Computed values

Q: What does r2SCAN+U give for SrNi4O8 (R-3m, no. 166)?
A: The mean electron mass is 2.80 electron masses.

Q: What does r2SCAN give for SrPdGe2Si (I4mm, no. 107)?
A: The electrons per atom (filled shells, Si 3p) is 2.9 and the band centre from the Fermi level (filled shells, Si 3p) is -3.43 eV.